TiNi₂Al₉ (P-1) was studied in LDA, where its DOS within ~0.4 eV of E_F equals 0.450 states/eV per atom. Within r²SCAN, Pd₂InGa (Cmmm) is found to have a DOS within ~0.4 eV of E_F of 0.335 states/eV per atom and a highest Γ-point phonon frequency of the simulation cell of 188.0 cm-1. TaVSi₂Sb₂ (P4mm) was studied in GGA-PBEsol, where its DOS within ~0.4 eV of E_F equals 0.292 states/eV per atom. Hf₂TiRh₃Ni₂B (Amm2) was studied in r²SCAN, where its DOS within ~0.4 eV of E_F equals 0.425 states/eV per atom, its highest Γ-point phonon frequency of the simulation cell equals 500.0 cm-1 and its formation energy referenced to the P-62m phases of Hf₃Rh₃Ni₂B and Ti₃Rh₃Ni₂B equals 12.76 meV atom⁻¹. Fe₆Al₃VSi₂ (Cmmm) was studied in HSE, where its DOS within ~0.4 eV of E_F equals 0.294 states/eV per atom, its Hill-averaged shear modulus G_H equals 163.0 GPa, its Young's modulus E in the Hill approximation equals 399.2 GPa, its highest Γ-point phonon frequency of the simulation cell equals 438.1 cm-1, its formation energy referenced to the P4/mmm phases of Fe₂AlSi and Fe₂AlV equals -45.13 meV atom⁻¹ and its Poisson's ratio (Hill) equals 0.225. SnGe₉ (Imm2) was studied in WC, where its DOS within ~0.4 eV of E_F equals 0.057 states/eV per atom. La3YSc4Sb4 (I4mm) (+5.4% shear strain between [001] and [100]) was studied in MVS, where its DOS within ~0.4 eV of E_F equals 0.883 states/eV per atom. Zr₄SiGe₇ (Cm) was studied in GGA-PBEsol, where its DOS within ~0.4 eV of E_F equals 0.311 states/eV per atom, its Hill-averaged shear modulus G_H equals 82.80 GPa, its Young's modulus E in the Hill approximation equals 202.4 GPa, its highest Γ-point phonon frequency of the simulation cell equals 280.6 cm-1, its formation energy referenced to the Cmcm phases of ZrSi₂ and ZrGe₂ equals 6.288 meV atom⁻¹ and its Poisson's ratio (Hill) equals 0.222. Within SCAN+rVV10, Nb₄TeSe (Imma) is found to have a DOS within ~0.4 eV of E_F of 0.572 states/eV per atom and a formation energy referenced to the P4/nmm phases of Nb₂Se and Nb₂Te of 1.943 meV atom⁻¹. Within r²SCAN, VW₂NbSi₈ (P4/mmm) is found to have a DOS within ~0.4 eV of E_F of 0.255 states/eV per atom. Ga₇AlN₅As₃ (P3m1) (biaxially strained by -4.5% in the (0001) plane) was studied in GGA-PBEsol, where its DOS within ~0.4 eV of E_F equals 0.139 states/eV per atom, its strain-induced change in total energy equals 49.37 meV atom⁻¹ and its ⟨σ_∥⟩ (tension positive) equals -12.36 GPa. Y₄Ir₂AgAuC₂ (I4/mmm) was studied in r²SCAN, where its DOS within ~0.4 eV of E_F equals 0.319 states/eV per atom and its highest Γ-point phonon frequency of the simulation cell equals 980.2 cm-1. Pb₄Zn₂SnTe₇ (R3m) was studied in GGA-PBEsol, where its DOS within ~0.4 eV of E_F equals 0.172 states/eV per atom. Within SOGGA, Lu₁₀CuAu (I4/mmm) (uniaxial [001] strain of +1.2%) is found to have a DOS within ~0.4 eV of E_F of 1.244 states/eV per atom, a strain-induced change in total energy of 0.517 meV atom⁻¹ and a σ (uniaxial, tension positive) of 0.687 GPa. Within GGA-PBEsol, WRh3 (P63/mmc) is found to have a DOS within ~0.4 eV of E_F of 0.695 states/eV per atom. Within r²SCAN, Ru₄Zn₃NiP₄ (P-43m) (remark: doubtful) is found to have a DOS within ~0.4 eV of E_F of 0.518 states/eV per atom. nine-layer rhombohedral barium ruthenate (uniaxial [0001] strain of +1.6%) was studied in HSE, where its DOS within ~0.4 eV of E_F equals 0.365 states/eV per atom, its strain-induced change in total energy equals 2.565 meV atom⁻¹ and its σ (uniaxial, tension positive) equals 3.748 GPa. Y4Zr2CN5 (C2/m) was studied in r²SCAN, where its DOS within ~0.4 eV of E_F equals 0.148 states/eV per atom, its highest Γ-point phonon frequency of the simulation cell equals 598.9 cm-1 and its formation energy referenced to the P-3m1 phases of Y₂ZrN₃ and Y₂ZrC₃ equals -3.115 meV atom⁻¹. hcp silver was studied in r²SCAN, where its DOS within ~0.4 eV of E_F equals 0.272 states/eV per atom and its highest Γ-point phonon frequency of the simulation cell equals 164.2 cm-1. MgRhCu₂ (P4/mmm) was studied in r2SCAN+SOC, where its DOS within ~0.4 eV of E_F equals 0.496 states/eV per atom. Within LDA, Zr₂Co₂Zn (C2/m) is found to have a DOS within ~0.4 eV of E_F of 0.918 states/eV per atom. BaAgSn (C2) was studied in MS2, where its DOS within ~0.4 eV of E_F equals 0.387 states/eV per atom. Ru₂PdAl₂ (Fmm2) was studied in BEEF-vdW, where its DOS within ~0.4 eV of E_F equals 0.991 states/eV per atom. Within LDA, Ta₃P₅ (Cmcm) (biaxially strained by +3% in the (010) plane) is found to have a DOS within ~0.4 eV of E_F of 0.517 states/eV per atom.